Calculations on Fe<sub>7</sub>Ni [Pmmm, #47] with optPBE-vdW yield a magnetization M of 2.25 Bohr magnetons per atom.
With PBEsol, we obtain for Fe<sub>5</sub>Pt<sub>2</sub> [C2/m, #12] a magnetization M of 2.00 Bohr magnetons per atom.
With HSE06, we obtain for Na<sub>3</sub>NiO<sub>2</sub> [P4<sub>2</sub>/mnm, #136] a magnetization M of 0.17 Bohr magnetons per atom.
Calculations on TaCr<sub>4</sub>Al<sub>3</sub> [P4/mmm, #123] with WC yield a magnetization M of 1.09 Bohr magnetons per atom.
Calculations on CrS<sub>2</sub> (chromium disulfide) [C2/m, #12] (keeping the TiS<sub>2</sub> lattice) with HSE06 yield a magnetization M of 0.71 Bohr magnetons per atom.
With HSE06, we obtain for WCo<sub>3</sub>CuAl<sub>3</sub> [P4mm, #99] a magnetization M of 0.69 Bohr magnetons per atom.
With PBEsol, we obtain for RuRhCo<sub>6</sub> [Pmm2, #25] (biaxial ε<sub>∥</sub> = +1%, (001) plane) a magnetization M of 1.12 Bohr magnetons per atom.
With HSE06, we obtain for ScCo<sub>2</sub>TaO<sub>6</sub> [R3, #146] (remark: doubtful: the cells may be in different spin or electronic states, so their differences needn't come from the stated change) a magnetization M of 0.20 Bohr magnetons per atom.
With LDA, we obtain for U<sub>2</sub>RuGa<sub>8</sub> [P4/mmm, #123] (remark: not the ground state; doubtful) a magnetization M of 0.15 Bohr magnetons per atom.
Calculations on MnFeCo<sub>2</sub>Ni [Fmm2, #42] (biaxial ε<sub>∥</sub> = -1.2%, (001) plane) with vdW-DF2 yield a magnetization M of 1.31 Bohr magnetons per atom.
Calculations on CuAlF<sub>6</sub> [P-3, #147] (ε<sub>biax</sub> = -2.4% in the (0001) plane, all other strains zero) with PBEsol (remark: doubtful) yield a magnetization M of 0.08 Bohr magnetons per atom.
With PBEsol, we obtain for FeCo2Ru5 [Cmmm] (remark: not the ground state) a magnetization M of 0.16 Bohr magnetons per atom.
With PBEsol, we obtain for Rb<sub>2</sub>CuNiCl<sub>6</sub> [P-3m1, #164] (ε<sub>biax</sub> = +2% in the (0001) plane, all other strains zero) a magnetization M of 0.20 Bohr magnetons per atom.
Calculations on Pt<sub>5</sub>Ni [Cmmm, #65] with BEEF-vdW yield a magnetization M of 0.30 Bohr magnetons per atom.
With TM, we obtain for MnCd2 [P4/mmm] (remark: not the ground state) a magnetization M of 1.17 Bohr magnetons per atom.
Calculations on TiTaNiAl5 [P4/mmm] with PBEsol yield a magnetization M of 0.12 Bohr magnetons per atom.
Calculations on CrP2Se6 [R3] (+3% biaxial strain in the (0001) plane) with r²SCAN+rVV10 yield a magnetization M of 0.22 Bohr magnetons per atom.
Calculations on LaGdNi<sub>4</sub>Ga<sub>2</sub> [P-6m2, #187] (pressure: 4 GPa) with PBEsol yield a magnetization M of 0.88 Bohr magnetons per atom.
Calculations on Mn<sub>2</sub>Fe<sub>3</sub>Ni<sub>5</sub> [P4/mmm, #123] with r2SCAN (remark: doubtful: it relaxed to a cell whose proportions differ from the given one's by over 8%) yield a magnetization M of 1.99 Bohr magnetons per atom.
Calculations on MnSO4 [Cmcm] (-3.6% biaxial strain in the (001) plane) with r2SCAN yield a magnetization M of 0.83 Bohr magnetons per atom.
Calculations on monoclinic VPtSe3Te [Cm, no. 8] (+1% biaxial strain in the (100) plane) with r²SCAN+D3(BJ) yield a magnetization M of 0.17 Bohr magnetons per atom.
With HSE06, we obtain for Zn2In3MnS8 [R-3m] a magnetization M of 0.29 Bohr magnetons per atom.
Calculations on Ca2Co3Ag [R-3m] with HSEsol yield a magnetization M of 0.76 Bohr magnetons per atom.
With rVV10, we obtain for VW<sub>3</sub>S<sub>4</sub>Te<sub>4</sub> [P3m1, #156] a magnetization M of 0.06 Bohr magnetons per atom.